Simulation summary

a-Si3N4 with 4.3 NH2/nm² and 4.3 NH/nm², reaction N-[C2H6ClSi]* + MoO2Cl2 → N-MoOCl2(O[C2H6ClSi])* at a full inhibitor layer of dichlorodimethylsilane (bound by SiMe2Cl2 + H* → SiC2H6Cl* + HCl; 2.6 per nm²), surface cell area 1.16 nm² by r²SCAN+rVV10 (remark: an unconfirmed saddle; one patch of a glass that a learned potential made; the slab has a lower form) -> partial charge of the reacting N atom at the transition state from Bader analysis -2.10 e, partial charge of the reacting Si atom at the transition state from Bader analysis 2.98 e, partial charge of the reacting Mo atom at the transition state from Bader analysis 2.56 e, partial charge of the reacting O atom at the transition state from Bader analysis -1.22 e